{"formula": "ZrNiInSe3", "sg": "#63", "case": "neutral Ni vacancy defect, relative to the pure elements, supercell of 36 atoms", "xc": "HSE06", "remark": "doubtful: it includes the strain energy of another functional's geometry", "formation energy [eV]": 0.7}
{"formula": "Si4C", "sg": "#44", "case": "neutral Si vacancy defect (site 3 of 5), 30-atom host supercell", "xc": "OFR2", "density of states within about 0.4 eV of the Fermi level [states/eV per atom]": 0.079}